DFT results

MnAl2TiO6 (space group R3) by DFT (r2SCAN) (remark: not the ground state) → elastic constant C$_{33}$ 337.4 GPa, elastic constant C$_{44}$ 94.48 GPa, maximum site-projected spin moment 4.217 μ_B, Hill-averaged Poisson ratio 0.291, polycrystalline longitudinal sound velocity 8.964 km/s, polycrystalline transverse sound velocity 4.866 km/s
CdBeSiO$_4$ (space group I$\bar{4}$), lattice parameters set to BeCdGeO$_4$ values by DFT-PBEsol → elastic constant C$_{33}$ 100.4 GPa, elastic constant C$_{44}$ 64.75 GPa, Hill-averaged Poisson ratio 0.255, polycrystalline longitudinal sound velocity 6.228 km/s, polycrystalline transverse sound velocity 3.573 km/s, elastic Debye temperature θ$_D$ 515.6 K
WPt4Ag3 (space group I4/mmm) by hybrid DFT (HSE06) → elastic constant C$_{33}$ 232.1 GPa, elastic constant C$_{44}$ 83.22 GPa, Hill-averaged Poisson ratio 0.328, polycrystalline longitudinal sound velocity 4.029 km/s, polycrystalline transverse sound velocity 2.039 km/s, elastic Debye temperature θ$_D$ 270.3 K
niobium nickel silicide (NbNi$_2$Si$_2$) (space group I4/mmm) by DFT-PBEsol → elastic constant C$_{33}$ 334.9 GPa, elastic constant C$_{44}$ 91.58 GPa, Hill-averaged Poisson ratio 0.316, polycrystalline longitudinal sound velocity 6.833 km/s, polycrystalline transverse sound velocity 3.545 km/s, elastic Debye temperature θ$_D$ 506.9 K
ZrAgGe2 (space group P4/nmm) by DFT (r2SCAN) → elastic constant C$_{33}$ 159.7 GPa, elastic constant C$_{44}$ 68.52 GPa, Hill-averaged Poisson ratio 0.263, polycrystalline longitudinal sound velocity 5.058 km/s, polycrystalline transverse sound velocity 2.867 km/s, elastic Debye temperature θ$_D$ 361.8 K
lanthanum indium oxide (La$_4$In$_2$O) (space group I4/mmm) by DFT-PBEsol → elastic constant C$_{33}$ 67.17 GPa, elastic constant C$_{44}$ 7.53 GPa, Hill-averaged Poisson ratio 0.360, polycrystalline longitudinal sound velocity 3.484 km/s, polycrystalline transverse sound velocity 1.631 km/s, elastic Debye temperature θ$_D$ 178.4 K
titanium rhodium nickel boride (Ti$_2$Rh$_4$Ni$_2$B) (space group I4/mmm) by DFT-PBEsol → elastic constant C$_{33}$ 344.5 GPa, elastic constant C$_{44}$ 93.67 GPa, Hill-averaged Poisson ratio 0.323, polycrystalline longitudinal sound velocity 6.280 km/s, polycrystalline transverse sound velocity 3.210 km/s, elastic Debye temperature θ$_D$ 462.1 K
Nb-Au-Cd compound Nb$_2$Au$_4$Cd$_3$ (space group P$\bar{3}$m1) by DFT-PBEsol → elastic constant C$_{33}$ 203.6 GPa, elastic constant C$_{44}$ 31.74 GPa, Hill-averaged Poisson ratio 0.391, polycrystalline longitudinal sound velocity 3.742 km/s, polycrystalline transverse sound velocity 1.582 km/s, elastic Debye temperature θ$_D$ 203.1 K
lanthanum cobalt arsenide (LaCoAs) (space group I4$_1$md) by DFT-PBEsol → elastic constant C$_{33}$ 180.7 GPa, elastic constant C$_{44}$ 36.07 GPa, Hill-averaged Poisson ratio 0.339, polycrystalline longitudinal sound velocity 4.659 km/s, polycrystalline transverse sound velocity 2.301 km/s, elastic Debye temperature θ$_D$ 285.1 K
La2Bi2In2O (space group I4/mmm) by DFT (r2SCAN) → elastic constant C$_{33}$ 107.0 GPa, elastic constant C$_{44}$ 7.88 GPa, Hill-averaged Poisson ratio 0.353, polycrystalline longitudinal sound velocity 2.823 km/s, polycrystalline transverse sound velocity 1.346 km/s, elastic Debye temperature θ$_D$ 145.9 K
V4PbC2As (space group P-6m2) by hybrid DFT (HSE06) → elastic constant C$_{33}$ 287.8 GPa, elastic constant C$_{44}$ 96.87 GPa, Hill-averaged Poisson ratio 0.280, polycrystalline longitudinal sound velocity 5.939 km/s, polycrystalline transverse sound velocity 3.281 km/s, elastic Debye temperature θ$_D$ 466.9 K
silver boride (Ag$_2$B) (space group P6$_3$/mmc) by DFT-PBEsol → elastic constant C$_{33}$ 195.1 GPa, elastic constant C$_{44}$ 59.87 GPa, Hill-averaged Poisson ratio 0.364, polycrystalline longitudinal sound velocity 4.429 km/s, polycrystalline transverse sound velocity 2.045 km/s, elastic Debye temperature θ$_D$ 286.4 K
titanium selenide (Ti$_2$Se) (space group P6$_3$/mmc), lattice parameters set to Hf$_2$Se values by DFT (r2SCAN) → elastic constant C$_{33}$ 151.8 GPa, elastic constant C$_{44}$ 48.74 GPa, Hill-averaged Poisson ratio 0.160, polycrystalline longitudinal sound velocity 4.893 km/s, polycrystalline transverse sound velocity 3.114 km/s, elastic Debye temperature θ$_D$ 370.1 K
Hf5C4N (space group R-3m) by DFT (r2SCAN) → elastic constant C$_{33}$ 506.9 GPa, elastic constant C$_{44}$ 200.4 GPa, Hill-averaged Poisson ratio 0.184, polycrystalline longitudinal sound velocity 6.349 km/s, polycrystalline transverse sound velocity 3.951 km/s, elastic Debye temperature θ$_D$ 561.0 K
Ga$_3$N$_2$As (space group I$\bar{4}$m2) by DFT (r2SCAN) → elastic constant C$_{33}$ 172.5 GPa, elastic constant C$_{44}$ 89.94 GPa, Hill-averaged Poisson ratio 0.277, Vickers hardness (empirical model) 10.53 GPa, polycrystalline longitudinal sound velocity 6.176 km/s, polycrystalline transverse sound velocity 3.428 km/s
LaPd6Bi (space group P4/mmm) by DFT-PBEsol → elastic constant C$_{33}$ 192.1 GPa, elastic constant C$_{44}$ 61.11 GPa, Hill-averaged Poisson ratio 0.344, polycrystalline longitudinal sound velocity 4.201 km/s, polycrystalline transverse sound velocity 2.050 km/s, elastic Debye temperature θ$_D$ 264.8 K
lanthanum chromium aluminum oxide (La$_2$CrAlO$_6$) (space group P4/mmm) by DFT (r2SCAN) (remark: not the ground state) → elastic constant C$_{33}$ 395.0 GPa, elastic constant C$_{44}$ 128.0 GPa, maximum site-projected spin moment 2.441 μ_B, Hill-averaged Poisson ratio 0.238, polycrystalline longitudinal sound velocity 7.579 km/s, polycrystalline transverse sound velocity 4.442 km/s
Ag8Ni (space group I4/mmm) by hybrid DFT (HSE06) → elastic constant C$_{33}$ 115.0 GPa, elastic constant C$_{44}$ 53.20 GPa, Hill-averaged Poisson ratio 0.353, polycrystalline longitudinal sound velocity 3.691 km/s, polycrystalline transverse sound velocity 1.758 km/s, elastic Debye temperature θ$_D$ 229.6 K
HfSrTeO$_6$ (space group P312), lattice parameters set to SrPtTeO$_6$ values by DFT-PBEsol → elastic constant C$_{33}$ 113.8 GPa, elastic constant C$_{44}$ 42.61 GPa, Hill-averaged Poisson ratio 0.330, polycrystalline longitudinal sound velocity 5.178 km/s, polycrystalline transverse sound velocity 2.611 km/s, elastic Debye temperature θ$_D$ 360.0 K
Ru$_2$BaSiP (space group I4mm) by hybrid DFT (HSE06) → elastic constant C$_{33}$ 80.93 GPa, elastic constant C$_{44}$ 49.60 GPa, Hill-averaged Poisson ratio 0.191, polycrystalline longitudinal sound velocity 4.962 km/s, polycrystalline transverse sound velocity 3.066 km/s, elastic Debye temperature θ$_D$ 372.0 K
V5CrRu4 (space group P4/mmm) by DFT-PBEsol → elastic constant C$_{33}$ 403.3 GPa, elastic constant C$_{44}$ 100.4 GPa, Hill-averaged Poisson ratio 0.333, polycrystalline longitudinal sound velocity 6.656 km/s, polycrystalline transverse sound velocity 3.333 km/s, elastic Debye temperature θ$_D$ 475.1 K
Cd$_5$SeTe$_4$ (space group I$\bar{4}$m2) by hybrid DFT (HSE06) → elastic constant C$_{33}$ 52.96 GPa, elastic constant C$_{44}$ 20.84 GPa, Hill-averaged Poisson ratio 0.338, polycrystalline longitudinal sound velocity 3.307 km/s, polycrystalline transverse sound velocity 1.636 km/s, elastic Debye temperature θ$_D$ 168.8 K
NbMoInC (space group P-3m1) by DFT (r2SCAN) → elastic constant C$_{33}$ 294.2 GPa, elastic constant C$_{44}$ 106.5 GPa, Hill-averaged Poisson ratio 0.268, polycrystalline longitudinal sound velocity 5.874 km/s, polycrystalline transverse sound velocity 3.307 km/s, elastic Debye temperature θ$_D$ 442.1 K
SnTi$_4$SiN$_2$ (space group P$\bar{6}$m2) by DFT (r2SCAN) → elastic constant C$_{33}$ 310.3 GPa, elastic constant C$_{44}$ 122.3 GPa, Hill-averaged Poisson ratio 0.265, polycrystalline longitudinal sound velocity 7.197 km/s, polycrystalline transverse sound velocity 4.067 km/s, elastic Debye temperature θ$_D$ 568.6 K
hafnium osmium zinc germanide (HfOs$_4$Zn$_2$Ge) (space group P4/mmm) by DFT-PBEsol → elastic constant C$_{33}$ 332.7 GPa, elastic constant C$_{44}$ 144.2 GPa, Hill-averaged Poisson ratio 0.315, polycrystalline longitudinal sound velocity 4.842 km/s, polycrystalline transverse sound velocity 2.514 km/s, elastic Debye temperature θ$_D$ 344.8 K
potassium manganese bromide (K$_2$MnBr$_4$) (space group I4/mmm) by DFT-PBEsol (remark: not the ground state) → elastic constant C$_{33}$ 36.85 GPa, elastic constant C$_{44}$ 5.22 GPa, maximum site-projected spin moment 4.472 μ_B, Hill-averaged Poisson ratio 0.323, polycrystalline longitudinal sound velocity 3.029 km/s, polycrystalline transverse sound velocity 1.550 km/s
rubidium yttrium bismuth hydride (RbYBiH) (space group R3m) by DFT (r2SCAN) → elastic constant C$_{33}$ 26.23 GPa, elastic constant C$_{44}$ 5.86 GPa, Hill-averaged Poisson ratio 0.329, polycrystalline longitudinal sound velocity 2.476 km/s, polycrystalline transverse sound velocity 1.250 km/s, elastic Debye temperature θ$_D$ 124.6 K
AuK$_5$O$_2$Se (space group P4/mmm) by DFT (r2SCAN) → elastic constant C$_{33}$ 72.32 GPa, elastic constant C$_{44}$ 8.19 GPa, Hill-averaged Poisson ratio 0.297, polycrystalline longitudinal sound velocity 3.675 km/s, polycrystalline transverse sound velocity 1.975 km/s, elastic Debye temperature θ$_D$ 215.5 K
V-Ni-Ga compound VNiGa (space group P6$_3$/mmc) by hybrid DFT (HSE06) → elastic constant C$_{33}$ 267.7 GPa, elastic constant C$_{44}$ 37.33 GPa, Hill-averaged Poisson ratio 0.346, polycrystalline longitudinal sound velocity 5.840 km/s, polycrystalline transverse sound velocity 2.837 km/s, elastic Debye temperature θ$_D$ 409.3 K
Mn2GeBr6 (space group P-31m) by r²SCAN+rVV10 → elastic constant C$_{33}$ 23.93 GPa, elastic constant C$_{44}$ 5.91 GPa, maximum site-projected spin moment 4.504 μ_B, Hill-averaged Poisson ratio 0.280
NbHf$_4$S$_8$Te$_2$ (space group P3m1) by r²SCAN+rVV10 → elastic constant C$_{33}$ 38.49 GPa, elastic constant C$_{44}$ 10.62 GPa, Hill-averaged Poisson ratio 0.220
Al6MoO12 (space group R-3) by hybrid DFT (HSE06) → elastic constant C$_{33}$ 371.1 GPa, elastic constant C$_{44}$ 153.2 GPa, Hill-averaged Poisson ratio 0.281, polycrystalline longitudinal sound velocity 9.634 km/s, polycrystalline transverse sound velocity 5.317 km/s, elastic Debye temperature θ$_D$ 849.2 K